Computed values

PBE+D3 predicts that ordered Ba₀.₅Sr₀.₅FCl (No. 74) (uniaxial strain ∥ [001]: +1.5%, transverse dimensions constant) has a calculated VBM–CBM gap of 5.66 eV.